Task: estimate the derived from HSE06, and from the study of self-trapping (r2SCAN+rVV10, with the carrier's self-interaction removed) result for Na2S·5H2O in Cmcm.
Answer: calculated band gap less the depth of the self-trapped hole's level 3.14 eV

Q: What does derived from HSE06, and from the study of self-trapping (r2SCAN+rVV10, with the carrier's self-interaction removed) give for Li2Mg10N3F13 in I4/mmm?
A: The calculated band gap less the depth of the self-trapped hole's level is 1.77 eV.

Q: What does derived from HSE06, and from the study of self-trapping (r2SCAN, with the carrier's self-interaction removed) give for rubidium peroxide in Immm?
A: The calculated band gap less the depth of the self-trapped hole's level is 1.70 eV.